First-principles data

Cl at the Ir(111)/Ti(0001) coincidence interface, one solute per 1.02 nm² of interface, lattice-matched at 16:13 surface cells with a 13.9° twist, mismatch strain of 2.7% and 2.7% taken up by Ti
functional: r2SCAN
remark: not checked against measurements; an idealized interface, with no sites tried inside the Ti; the interface's composition is only metastable; a lower structure may exist; a lower, rearranged form isn't counted; the conductor would break within itself first
FS segregation energy on the Ti side of the fracture (reference: substitutional solute in bulk Ir, negative = bound): -8.34 eV

reaction SiH2SiH2* → 2 SiH2* on Si-terminated hexagonal MoSi2(10-11)
functional: harmonic transition-state theory on r2SCAN+rVV10//rev-vdW-DF2
remark: the same calculation in rev-vdW-DF2 missed its lab check on barriers; the saddle has no imaginary mode on a rigid slab
200 °C forward rate constant, log10(k/s⁻¹): 7.3
300 °C forward rate constant, log10(k/s⁻¹): 8.4
400 °C forward rate constant, log10(k/s⁻¹): 9.1
log10 of the reverse rate constant in s⁻¹ at 300 °C, per site at unit coverages: 5.2

amorphous-phase InGaZnO4, In atom (bonded to 6 O at 2.17 to 2.25 Å), defect-free quenched configuration #4
functional: r2SCAN
remark: such values missed their lab check, which had only other elements; a learned potential made the glass
¹¹⁵In nuclear quadrupole coupling constant (C_Q): 153 MHz
quadrupolar asymmetry parameter ηQ: 0.20

a free-standing (110) film of 16 cation layers cut from polar orthorhombic (Pca21) HfO2, polar axis c, bare
functional: r2SCAN+rVV10
remark: this method missed its lab check
expansion (+) or contraction (−) of the 1–2 cation layer spacing relative to bulk (numbering starts at the outermost layer, both faces averaged): -17.2 %
expansion (+) or contraction (−) of the 2–3 cation layer spacing relative to bulk (numbering starts at the outermost layer, both faces averaged): 7.4 %
expansion (+) or contraction (−) of the 3–4 cation layer spacing relative to bulk (numbering starts at the outermost layer, both faces averaged): -4.6 %
expansion (+) or contraction (−) of the 4–5 cation layer spacing relative to bulk (numbering starts at the outermost layer, both faces averaged): 1.6 %
expansion (+) or contraction (−) of the 5–6 cation layer spacing relative to bulk (numbering starts at the outermost layer, both faces averaged): -1.1 %
expansion (+) or contraction (−) of the 6–7 cation layer spacing relative to bulk (numbering starts at the outermost layer, both faces averaged): 0.2 %

deposition of molybdenum on Mo(110) by thermal ALD cycles of MoO2(CH3COCHCOCH3)2/Zn(C2H5)2, doses: 10 Pa for 2 s then 100 Pa for 10 s, with 5 s purges, acac: acetylacetonate
functional: a mean-field microkinetic model on r2SCAN+rVV10//rev-vdW-DF2 (worse than guessing on published processes)
remark: this model missed its lab check; the model has no sink for the precursor's carbon, so any that stays limits growth; no growth of Mo, with solid C favoured; that may be false, as this functional puts deposition too far uphill; not yet steady
net growth per cycle (GPC) of Mo at 400 °C: 0.00 atoms/nm²

Ti(NH2)(HI)I2 adsorbed on N/Ti-terminated TiN(100)
functional: rev-vdW-DF2
remark: a bond is so stretched that an adsorbate may be little more than its pieces; some starts fell apart, so it may be short-lived
intra-adsorbate Ti–N bond length: 2.03 Å
intra-adsorbate N–H bond length: 1.02 Å

amorphous SiO2 surface bearing 4.1 OH per square nanometer, etch step (*O)2Si(OH)2 + H2O(g) + H2O(g) → (*O)Si(OH)3 + *OH + H2O(g) (H2O breaking the Si-O back bond, with a second H2O as the proton's relay; once the site has reacted with 1 H2O), Si site with initial Si-O bond lengths of 1.62, 1.63, 1.63 and 1.64 Å, cleavage of the 1.63 Å bond, 1.45 nm² surface cell
functional: r2SCAN+rVV10
remark: one patch of a glass that a learned potential made; one site of one small amorphous model; the surface is metastable, as it has a lower form
Si-O distance at the transition state (a bond that the reaction forms): 1.70 Å
O-H distance at the transition state (a bond that the reaction forms, shorter of two): 1.02 Å
O-H distance at the transition state (a bond that the reaction forms, longer of two): 1.45 Å
O-H distance at the transition state (a bond that the reaction breaks, shorter of two): 1.08 Å
O-H distance at the transition state (a bond that the reaction breaks, longer of two): 1.60 Å
scissile Si–O bond length in the transition structure: 1.88 Å

diamond cubic Si (space group Fd-3m), vacancy of Si next to interstitial Cl, net spin 1 μB at charge +2 and 0 μB at charge +1
functional: DD-r2SCAN
remark: may be a broken-symmetry spin state; such barriers missed their lab check, and real ones can be far lower
classical hole-capture energy barrier from the crossing of the configuration-coordinate curves, initial charge +1: 0.00 eV
Marcus barrier for hole capture in charge state +1: 0.00 eV

amorphous Al2O3 surface bearing 7.2 OH groups per nm², bis(ethylcyclopentadienyl)ruthenium adsorbed on a full inhibitor layer of butylphosphonic acid (bound by BuPO3H2 + OH* → PC4H10O3* + H2O; 5.4 per nm²), at a gas pressure of 10 Pa, in a 1.11 nm² simulation cell
functional: transition-state theory on optB88-vdW//r2SCAN+rVV10
remark: not checked against measurements; one patch of a glass that a learned potential made; the reference layer relaxed to a lower form; the slab has a lower form; with estimated vibrations
log10 θeq of the intact molecule at 250 °C, neglecting reactions: -5.7

cubic iridium (Ir) (space group #225), constant hydrostatic P = 8 GPa, tension ∥ [100], other σij relaxed, σ and ε referenced to the state under P alone
functional: r2SCAN
ΔV/V0 at 1% tensile strain: 0.4 %
ΔV/V0 at 2.5% tensile strain: 1.1 %
ΔV/V0 at 5% tensile strain: 2.3 %
ΔV/V0 at 7.5% tensile strain: 3.6 %
ΔV/V0 at 10% tensile strain: 4.9 %

SiBrCl2 adsorbed on the silicon-terminated (021) face of the C49 polymorph of TiSi2 (a axis shortest, b axis longest)
functional: rev-vdW-DF2
remark: some starts fell apart, so it may be short-lived
shortest adsorbate-surface Si-Si bond length: 2.34 Å
longest Cl-Si bond length in the adsorbate: 2.08 Å
intra-adsorbate Si–Br bond length: 2.24 Å

the gas-phase dissociative ionization e⁻ + Ag(PMe3) → Ag + PMe3⁺ + 2 e⁻
functional: B2GP-PLYP-D3(BJ)//ωB97X-D3(BJ)
remark: not checked against measurements
0 K thermochemical threshold energy: 8.23 eV

4H-SiC(0001), with one OH on each top Si atom, recoil ejection of OH from the surface, whole OH group kicked along the outward surface normal, 1 O–Si bond to the surface, group's O atom 0.41 Å below the topmost atom, 0.98 nm² cell, 0 K
functional: HSE06 on r2SCAN geometries
remark: not checked against measurements
frozen-fragment dissociation energy for loss of neutral OH: 5.68 eV

gaseous Hf(NEt2)4
functional: PBE0-D3(BJ)
electric dipole moment: 0.55 D
HOMO energy, E_HOMO: -5.54 eV
calculated ΔE_HOMO-LUMO: 5.31 eV
zero-point correction: 1451.7 kJ mol⁻¹
S°_298: 817 J/(mol K)
ω of the strongest IR band (harmonic): 3123 1/cm

SiHBr3_ads on tungsten (110)
functional: r2SCAN+rVV10//rev-vdW-DF2
remark: the same calculation in rev-vdW-DF2 missed its lab check; some starts fell apart, so it may be short-lived
energy of adsorption (negative = exothermic): -1.05 eV
formation energy referenced to gas-phase HBr, SiH4 and H2: -3.46 eV

a-GaZnO (Ga:Zn = 5:1), Ga atom (bonded to 4 O; 3.20 Å from the defect) at interstitial H (charge -1; as a hydroxyl; nearest metals Ga at 2.5 Å, Ga at 2.6 Å, Ga at 2.6 Å, Ga at 2.7 Å and Ga at 2.8 Å)
functional: HSE06 on r2SCAN geometries
remark: such values missed their lab check; a learned potential made the glass; metals trap two of the electrons, and in HSE06 such forms are almost never as stable as charge +1
⁷¹Ga QCC (C_Q): 15.9 MHz

amorphous mixed oxide of indium, gallium and zinc in the atomic proportions 4:1:1, O atom (bonded to 3 In and 1 Ga at 2.09 to 2.30 Å), defect-free quenched configuration #1
functional: r2SCAN with semicore states
remark: such values missed their lab check; a learned potential made the glass; the sign means little, as η is near 1
nuclear quadrupole coupling constant C_Q of ¹⁷O: 3.48 MHz

2H-MoSe2 (P63/mmc) substitutionally doped with arsenic to 3.2×10²⁰ cm⁻³ (1% of the selenium sites), layered bulk, periodic dopants (q = 0), undoped r2SCAN+rVV10 cell, w/o SOC
functional: TASK on r2SCAN+rVV10 geometries
remark: not checked against measurements
VBM position above EF in the charged, jellium-compensated undoped cell with the same hole count: 0.190 eV

stack of HfO2 on Ga-terminated GaAs(001), interface 2, the lower cation-terminated (001) face of GaAs against HfO2
functional: TASK
remark: one small model of the interface; the same calculation in HSE06 missed its lab check
valence band discontinuity, Ev(GaAs) − Ev(amorphous HfO2): 1.79 eV
conduction band offset (CBO) of amorphous HfO2 relative to GaAs, positive if the amorphous HfO2 CBM is higher: 1.96 eV

amorphous In-Zn oxide (In:Zn = 1:1), O atom (bonded to 2 In and 2 Zn at 1.89 to 2.15 Å), defect-free, quenched sample 4
functional: r2SCAN
remark: such values missed their lab check; a learned potential made the glass
nuclear quadrupole coupling constant C_Q of ¹⁷O: 1.60 MHz
quadrupolar asymmetry parameter ηQ: 0.23

bare RuAl(110) surface, C atom (in C5CrO5; bonded to O and Cr, and to 2 Ru and Al of the surface; one of 2 alike) of reacted Cr(CO)6 (split into C5CrO5 (on Al and Ru) and CO (on Al and Ru)), θ = 1.00 nm⁻²
functional: RPBE ΔSCF on r2SCAN+rVV10 geometries
remark: its lab check passed, but had no case like this; other products may be lower
C 1s core-level binding energy relative to EF (calibrated against one experimental peak): 285.01 eV

loss of chlorine from SiCl2OCH(CH2N(CH3)2)(CH3)* to form SiClOCH(CH2N(CH3)2)(CH3)* and Cl* on the Si-terminated (111) facet of NiSi2
functional: rev-vdW-DF2
TS Si···Cl distance (bond cleavage): 3.04 Å
ν‡ (magnitude of the imaginary frequency, fixed slab): 66 1/cm
transition-state net Bader charge of the adsorbate: -0.62 e
ΔZPE‡ (forward): -0.04 eV

the gas-phase reaction POF3 → PF2O + F
functional: a collision-limit estimate on ωB97M-V//PBE0-D3(BJ) with Lindemann falloff
remark: not checked against measurements
log10 of the upper limit to the rate constant in s⁻¹ at 300 °C in 100 Pa of N2: -36.8

gaseous Sc(MeCp)3, name: tris(methylcyclopentadienyl)scandium
functional: r2SCAN-D4//ωB97X-D3(BJ)
remark: not checked against measurements
vertical ionization energy: 6.32 eV
AIE: 6.23 eV
EA_v: 0.30 eV
electron affinity (adiabatic): 0.59 eV
anion vertical detachment energy: 0.57 eV

cubic aluminium nitride (AlN) (space group #216), Se_N at the (111) intrinsic stacking fault, in the q = +1 charge state
functional: PBEsol on rescaled r2SCAN geometries (VASP)
remark: not checked against measurements; uncertain by about 0.02 eV from the potential step across the fault
dopant segregation energy at the site closest to the fault plane, taken from the side of the polar fault with the lower dopant energy, negative values meaning segregation is favored: 0.518 eV
minimum segregation energy over sites near the planar fault, for the side of the polar fault on which the defect has the lower energy, negative if bound to the fault: -0.116 eV

ligand redistribution GeH4(g) + Zn(C2H5)2(g) → GeH3CH2CH3(g) + ZnH(C2H5)(g)
functional: transition-state theory with Eckart tunneling on PW6B95-D3(BJ)//ωB97X-D3(BJ)
remark: not checked against measurements
log10 k at 100 °C (high-pressure limit, k in cm³ molecule⁻¹ s⁻¹): -34.8
log10 k at 200 °C (high-pressure limit, k in cm³ molecule⁻¹ s⁻¹): -30.4
log10 k at 300 °C (high-pressure limit, k in cm³ molecule⁻¹ s⁻¹): -27.4
log10 k at 400 °C (high-pressure limit, k in cm³ molecule⁻¹ s⁻¹): -25.3

clean NiSi(010) slab (Miller indices referred to the Pnma cell with b shortest), N atom (bonded to N, and to Ni of the surface) of intact adsorbed N2, θ = 0.89 nm⁻²
functional: PBEsol ΔSCF on r2SCAN+rVV10 geometries
remark: not checked against measurements; the thin slab distorts; the surface is metastable, as it has a lower form
N 1s binding energy plus the adsorbate-free surface's work function, minus the same level's binding energy for N bonded to N in gas-phase N2: -4.51 eV

Ge(110) surface covered with adsorbed hydrogen, reaction Si2H6(g) + H* → SiH3* + SiH4(g) (exchange with a surface group; the molecule's Si atom gives one of its own H atoms to the leaving group, and takes the surface's) at a surface Ge atom, surface cell area 1.36 nm²
functional: r2SCAN+rVV10
remark: not checked against measurements
E_ads of the unreacted molecule (negative = bound): -0.23 eV
energy change on going from the separated reactants to the separated products: -0.35 eV
reaction energy to the adsorbed product state, referenced to the separated reactants, before desorption: -0.51 eV
ΔE_des of the gaseous product: 0.16 eV

stepped Rh(211) with one Rh atom at a depth of 0.7 Å replaced by As
functional: r2SCAN+rVV10 on rescaled rev-vdW-DF2 geometries
remark: the same calculation in rev-vdW-DF2 missed its lab check on pure metals; the slab may have a lower magnetic state
substitution energy of As for Rh (As referenced to gas-phase AsH3 minus 3/2 H2, Rh to solid Rh): -2.34 eV
segregation energy E_seg with respect to the same type of site at a depth of 4.5 Å (negative if this site is favoured): -1.71 eV

aqueous [Ni(C5H10NO2S)(H2O)3]⁺ ion, octahedral, triplet, ligand bound by 1 amine N, 1 carboxyl O and 1 thioether S; ligand, in any protonation state: L-methioninate
functional: B3LYP-D4/C-PCM with 12 explicit outer waters
mean nickel–carboxyl oxygen bond length: 2.067 Å
mean coordination bond length ⟨Ni–N(amine)⟩: 2.074 Å
mean bond length from Ni to the ligand's thioether S: 2.487 Å
average Ni–OH₂ bond length: 2.116 Å
total number of HBs donated to the outer solvating waters: 7
count of accepted hydrogen bonds from outer-sphere water: 6

amorphous mixed oxide of indium, gallium and zinc in the atomic proportions 2:3:1, In atom (neighbours O at 2.07, 2.07, 2.16, 2.19 and 2.26 Å; nearest metal Ga at 3.02 Å; 2.3 Å from the defect) at an O vacancy (charge +1; the missing O was bonded to 1 In and 2 Ga; nearest metals Ga at 1.8 Å, In at 2.3 Å, Ga at 2.6 Å, Ga at 3.4 Å and Ga at 3.8 Å)
functional: LAK on r2SCAN geometries
remark: not checked against measurements; a learned potential made the glass; the isotropic part lacks core polarization; this form is never the stable one in HSE06
a_iso(¹¹⁵In): 300 MHz
¹¹⁵In A-tensor principal value (smallest by absolute value): 287 MHz
principal hyperfine parameter Aii of ¹¹⁵In (second largest in magnitude): 289 MHz
strongest principal hyperfine coupling to the indium-115 nucleus: 322 MHz

(0001) face of graphite, one impact of a neutral 42 eV Ar atom, incident along the normal, aimed at a point 0.1 Å from the middle of the widest gap between the top atoms, on a line that passes 1.32 Å from C at the top and 1.36 Å from C at the top, slab at 0 K, at the moment of the greatest force on the projectile
functional: r2SCAN
remark: not checked against measurements; one trajectory, not a mean
PE vs. resting slab + distant projectile: 21.24 eV